DFT results

ThCr2Si2-type BaCo<sub>2</sub>As<sub>2</sub> (I4/mmm) (antiferromagnetic order between adjacent (001) planes) was studied in LDA (remark: doubtful: it includes the strain energy of another functional's geometry), where its relative energy (reference: run with ferromagnetic initial moments) equals 1.62 meV per Co atom.
orthorhombic SrCo<sub>2</sub>O<sub>3</sub> (Cmmm) (nonmagnetic calculation) was studied in PBE, where its relative energy (reference: run with ferromagnetic initial moments) equals 113.7 meV per Co atom.